First-principles data

1. PbSi5C2 (Amm2): PET-OMAD-S (machine-learned potential) G_Hill 40.56 GPa, VRH-averaged elastic modulus E 106.7 GPa, VRH Poisson's ratio 0.315, polycrystalline P-wave velocity 5.665 km/s, polycrystalline shear wave velocity 2.946 km/s, Debye temperature from elastic constants 385.5 K
2. Ba2SrCaBi2Br2 (R3m): PET-MAD-S 1.6 (machine-learned potential) G_Hill 12.61 GPa, VRH-averaged elastic modulus E 32.57 GPa, max. Γ phonon freq. (computed cell) 155.9 cm^-1, E_mix (ref. BaCaBiBr and BaSrBiBr, both R-3m) 4.664 meV per atom, VRH Poisson's ratio 0.291, polycrystalline P-wave velocity 2.941 km/s
3. TaCuCo4 (F-43m): EAM (force field) G_Hill 64.54 GPa, VRH-averaged elastic modulus E 171.8 GPa, C11 232.0 GPa, C12 137.4 GPa, C44 79.51 GPa, VRH Poisson's ratio 0.331
4. TiNbMoPt (F-43m): SevenNet-l3i5 (machine-learned potential) G_Hill 40.70 GPa, VRH-averaged elastic modulus E 115.0 GPa, C11 250.9 GPa, C12 201.6 GPa, C44 56.90 GPa, VRH Poisson's ratio 0.412
5. ZnTlAlSeTe3 (P1): DFT-PBEsol G_Hill 16.40 GPa, VRH-averaged elastic modulus E 41.98 GPa, VRH Poisson's ratio 0.280, polycrystalline P-wave velocity 2.994 km/s, polycrystalline shear wave velocity 1.656 km/s
6. ZrIrP (F-43m): DFT (LDA) G_Hill 65.54 GPa, VRH-averaged elastic modulus E 176.6 GPa, C11 265.0 GPa, C12 156.6 GPa, C44 74.41 GPa
7. Hf3TiIn (Imm2): MACE-MPA-0 (machine-learned potential) G_Hill 39.77 GPa, VRH-averaged elastic modulus E 105.9 GPa, VRH Poisson's ratio 0.331, polycrystalline P-wave velocity 3.800 km/s, polycrystalline shear wave velocity 1.909 km/s, Debye temperature from elastic constants 230.1 K
8. Sr6SnSiNF (F-43m): SG4 G_Hill 33.81 GPa, VRH-averaged elastic modulus E 79.79 GPa, C11 87.36 GPa, C12 18.62 GPa, C44 33.45 GPa, VRH Poisson's ratio 0.180